Fe3Al2Si3 in P-1, point defect V_Fe, site 2i at 0.36 0.03 0.23, in the growth that favours it most / r2SCAN with HSE06 band edges / charge-state -2 formation energy (E_F at the VB maximum) 2.12 eV
Mg3ZnS4 in P-43m, point defect N_S / r2SCAN with HSE06 band edges / free-to-bound emission linewidth at 300 K (electron capture in charge state 0) 0.52 eV
GaAlO3 in Pna21, point defect V_Al, site 4a at 0.19 0.16 0.41, in the growth that favours it most / r2SCAN with HSE06 band edges / charge-state +1 formation energy (E_F at the VB maximum) 3.97 eV / charge-state -2 formation energy (E_F at the VB maximum) 9.32 eV / charge-state -3 formation energy (E_F at the VB maximum) 12.44 eV
(101) Ag2GaAlS4 surface in I-4, S-terminated, with Al beneath, from the bulk band edges / r2SCAN meta-GGA / EA 4.3 eV